{"formula": "amorphous MoO3 surface bearing 4.1 OH groups per square nanometer, a model of the native oxide on Mo metal", "case": "bis(ethylcyclopentadienyl)ruthenium adsorbed on a full inhibitor layer of ethanol (bound by EtOH + OH* → C2H5O* + H2O; 3.4 per nm²), surface cell area 1.46 nm²", "xc": "HSE06-D3(BJ)//r2SCAN+rVV10", "remark": "not checked against measurements; its electronic state is in doubt; one patch of a glass that a learned potential made", "ΔE_ads for the molecularly adsorbed state (negative = stable) [eV]": -0.97}
{"formula": "clean copper (111) surface", "case": "(1-ethyl-1,4-cyclohexadiene)(ethylbenzene)ruthenium adsorbed on a full inhibitor layer of butanethiol (bound by BuSH → C4H9S* + ½ H2; 6.1 per nm²), less one molecule per cell,, surface cell area 1.48 nm²", "xc": "r2SCAN+rVV10", "shortest intermolecular H···H contact (molecule to inhibitor) [Å]": 2.19, "Ru height of the precursor above the pristine layer's top heavy atom [Å]": 2.9, "total Bader charge of the adsorbed molecule [e]": 0.01}